DFT results

1. cubic ZnS, interstitial carbon atom (Cᵢ): r2SCAN (remark: this charge state isn't settled) Bader charge of the C atom (defect charge 0) -0.79 e